Calculated properties

Calculations on the (11-20) facet of hexagonal MgCuP (No. 186) (5.9 Å thick) with LDA (remark: doubtful: the cells may differ in a second way, such as a distortion that only some of them made, so their differences needn't come from the stated change) yield a calculated Eg^dir of 1.221 eV.
Calculations on monoclinic In3GaTe2S2 (No. 6) with rev-vdW-DF2 yield a V/N of 30.1 Å³ per atom.